- one V atom on free-standing graphene with a divacancy whose 4 rim atoms are replaced by O, where it lands: r2SCAN+rVV10 Bader charge on the V atom 1.11 e, closest V–O distance 1.99 Å
- cubic Ru [#225], V substituting for Ru at the (111) coherent twin boundary: r2SCAN QTAIM charge of V in the site adjacent to the fault plane 1.18 e, nearest-neighbor distance of V on the site nearest the fault plane 2.638 Å, net atomic charge of V from Bader analysis, far from the fault 1.16 e, nearest-neighbor distance of V far from the fault 2.673 Å, V$_{rel}$ (far from the fault) -0.3 Å3
- cubic RuAl [#221], substitutional V on the Al sublattice at an anti-phase boundary on (110), R = 1/2[1$\bar{1}$1], after in-plane sliding away from the ideal structure: r2SCAN QTAIM charge of V in the site adjacent to the fault plane 1.13 e, nearest-neighbor distance of V on the site nearest the fault plane 2.463 Å, nearest-neighbor distance of V far from the fault 2.564 Å, V$_{rel}$ (far from the fault) -0.1 Å3
- single V atom on freestanding monolayer 1H-MoS$_{2}$ with a top-and-bottom S pair both substituted by O, at its adsorption site: r2SCAN+rVV10 Bader charge on the V atom 1.24 e, Hirshfeld atomic spin moment, V 2.41 μ_B, total spin magnetic moment 3 μ_B, closest V–O distance 1.79 Å, closest V–S distance 2.40 Å, closest V–Mo distance 2.56 Å